Formula, Symmetry, System, Method, Remark, Result
calciotantite (CaTa4O11), -, -, DFT-r2SCAN, -, ε_inf 4.74; ionic permittivity 32.9; optical refractive index 2.18; optical birefringence 0.057; sub-bandgap reflectance 0.137; clamped-ion polarisability 27.3 Å³ per formula unit
Rb3IO5, Cmcm, electrons, r2SCAN+SOC, -, max. power factor/τ (T = 300 K) 3.1 ×10¹⁰ W/(m K² s); max. power factor/τ (T = 600 K) 8.2 ×10¹⁰ W/(m K² s); max. power factor/τ (T = 900 K) 14 ×10¹⁰ W/(m K² s)
strontium cobalt vanadate (SrCo2V2O8), "I41cd, No. 110", temp. 600 K, r2SCAN+U, -, intragranular κ_lat along the a axis (grain size 100 nm) 1.2 W/m-K; lattice thermal conductivity along the b axis within a single 100 nm grain 1.2 W/m-K; grain-interior phonon thermal conductivity parallel to c at 100 nm grain size 1.4 W/m-K
SrSi7N10, "Pc, No. 7", temp. 300 K, DFT-r2SCAN, -, ω at 50% κ_ph accumulation (100 nm grains) 277 cm-1; ω at 90% κ_ph accumulation (100 nm grains) 556 cm-1
orthorhombic Sb2Se3, Pnma, -, r2SCAN+SOC, "The undoped crystal's own electrons and holes change the coefficient by 10 μV/K or more up to 10¹⁸ per cm³ at 900 K, and the second set's often at heavier doping and lower temperature too. Those values hang on the gap, and on giving electrons and holes the same relaxation time. r2SCAN usually makes a gap too narrow. HSE06 gives these bands a gap of 1.31 eV", 600 K thermoelectric power (TEP) without doping -411 uV/K; 900 K thermoelectric power (TEP) without doping -299 uV/K
ReO2, Pbcn, -, DFT-r2SCAN, without LO-TO splitting, highest optical phonon frequency at Γ 812 cm-1
La2SiO4Te, "Pbcm, No. 57", -, DFT-r2SCAN, -, ε_inf 5.53; ionic permittivity 15.9; optical refractive index 2.35; optical birefringence 0.029; sub-bandgap reflectance 0.163; clamped-ion polarisability 19.4 Å³ per formula unit
HfZr2Ni4Bi2Sb2, "I-42m, No. 121", temp. 600 K, DFT-r2SCAN, -, median mean free path Λ of thermal energy carriers 40 nm; median group velocity of heat-carrying phonons 2.4 km/s; median τ of heat-carrying phonons 15 ps